Computed values

Q: What does RPBE give for Te in place of Cu at a Σ5 symmetric tilt grain boundary in FCC Cu (boundary plane (210), tilt axis [001]) (GB area per Te atom 0.14 nm², pulled perpendicular to the GB at 0 K with Poisson contraction suppressed, GBs spaced 12 Å apart in a 30-site bicrystal of minimum transverse size 3.6 Å) (remark: not checked against measurements)?
A: The change in the ideal tensile strength from the clean boundary's is -48.5 %.

Task: estimate the r2SCAN meta-GGA result for interstitial C at the Σ3 (111)[1-10] symmetric tilt grain boundary in bcc W (one C atom per 0.17 nm² of boundary, pulled along its normal at 0 K with the lateral lattice held, 30-site bicrystal 4.5 Å across at its narrowest with boundaries 14 Å apart) (remark: not checked against measurements; the boundary with C gave way in part first, so it may depend much on the loading steps; too small to tell from the scatter between runs).
Answer: change in the ideal tensile strength from the clean boundary's 1.4 %

Q: What does RPBE give for interstitial N at the Σ9 (114)[1-10] symmetric tilt grain boundary in bcc Mo (one N atom per 0.21 nm² of boundary, pulled along its normal at 0 K with the lateral lattice held, 36-site bicrystal 4.5 Å across at its narrowest with boundaries 14 Å apart) (remark: not checked against measurements; too small to tell from the scatter between runs)?
A: The change in the ideal tensile strength from the clean boundary's is 5.6 %.